crystal, space group, case, method, remark, energy difference ΔE with respect to the Pmn21 phase [meV per atom]
stannite CZTS, -, -, PBEsol+U+SOC, doubtful: it includes the strain energy of another functional's geometry, -4.59
HInO2, "Pa-3, cubic", Pa-3 symmetry before optimization, SevenNet-l3i5 (machine-learned potential), -, 44.20